Computed values

PBEsol gives orthorhombic Nb6Mo5Al (Immm) a calculated bandgap energy of 0.00 eV.

r2SCAN+SOC predicts that tetragonal TiV3Mo4Pd4 (I4mm) has a calculated bandgap energy of 0.00 eV.

PBEsol predicts that Y6Cu2ZnAg3 (I4mm) has a calculated bandgap energy of 0.00 eV.

r2SCAN predicts that the (110) facet of tetragonal Zr3In2Al (P4/mmm) (d_slab = 6.5 Å) has a calculated bandgap energy of 0.00 eV.